La2Co3Cu3 (space group Pmmm), -1.2% biaxial strain in the (001) plane by DFT (LDA) -> strain energy E<sub>s</sub> 2.498 meV atom⁻¹
WMo3S6Se2 (space group Cm), at 3 GPa by GFN1-xTB (tight binding) (remark: doubtful: it relaxed to a cell whose proportions differ from the given one's by over 8%) -> hole conductivity effective mass (directional harmonic mean) 0.774 m_0
HgCd<sub>2</sub>Te<sub>3</sub> (space group I-4m2), biaxially strained by -2.4% in the (001) plane, cell otherwise fixed by DFT-PBEsol (remark: doubtful: the gap is so narrow that the bands may be inverted) -> hole conductivity effective mass (directional harmonic mean) 0.057 m_0
GePtS<sub>2</sub>Se<sub>2</sub> (space group P3m1), (0001) plane strained biaxially by +3% by PBE+D3(BJ) -> out-of-plane strain ε<sub>⊥</sub> for the (0001) orientation -3.842 %
ZnMgSSe (space group P3m1) by DFT-PBEsol -> CBM effective mass 0.17 m_0
Mg<sub>3</sub>SSe<sub>2</sub> (space group P3m1), -1.5% axial strain in the [11-20] direction by SevenNet-l3i5 (machine-learned potential) -> strain energy E<sub>s</sub> 0.896 meV atom⁻¹, σ<sub>uniaxial</sub> (tensile > 0) -0.747 GPa
Ni<sub>3</sub>Co<sub>3</sub>Mg<sub>2</sub>C<sub>2</sub> (space group P-4m2), (001) plane strained biaxially by +3% by DFT (LDA) -> volume per atom 10.7 A^3/atom
Ru<sub>2</sub>ScRbO<sub>6</sub> (space group P4/mmm) by SevenNet-l3i5 (machine-learned potential) (remark: without LO-TO splitting) -> ω<sub>max</sub>(Γ) 839 cm⁻¹
NbAgS<sub>3</sub> (space group R3c) by DFT-r2SCAN -> volume per atom 20.7 A^3/atom
Sb<sub>4</sub>Ga<sub>3</sub>BN<sub>8</sub> (space group Pm) by DFT-PBE -> average distance from the Sb site to its 4 nearest neighbors 2.279 Å
Ti3Mo (space group Fm-3m) by MACE-MPA-0 (machine-learned potential) (remark: without LO-TO splitting) -> ω<sub>max</sub>(Γ) 236 cm⁻¹
TaBiC<sub>2</sub> (space group P6<sub>3</sub>mc), keeping the BiVC<sub>2</sub> lattice by DFT-PBE -> CBM effective mass 0.47 m_0
GeSiO4 (space group I41md) by revPBE+D3(BJ) -> CBM effective mass 0.33 m_0
MgO, biaxially strained by +3% in the (001) plane, cell otherwise fixed by DFT-PBEsol -> lowest zone-centre optic mode frequency (negative when imaginary) 304.4 cm⁻¹, mean electronic dielectric constant ε<sub>∞</sub> 3.246, directionally averaged long-wavelength refractive index 1.802, optical birefringence (extraordinary minus ordinary) -0.019; vs lab value: unstrained MgO (Fm-3m): electronic permittivity 2.945, refractive index 1.71 (infrared, 1-5 um)
VTaSe<sub>5</sub> (space group Pm), at 1 gigapascals by DFT-PBE -> density ρ 6.030 g/cm^3, average nearest-neighbor distance 2.438 Å, minimum first-shell distance around V 2.370 Å, largest V–ligand distance in the first coordination shell 2.915 Å, relative volume variation -8.441 %
GaIn<sub>3</sub>As<sub>4</sub> (space group Cm) by DFT-PBE (remark: without LO-TO splitting) -> ω<sub>max</sub>(Γ) 220 cm⁻¹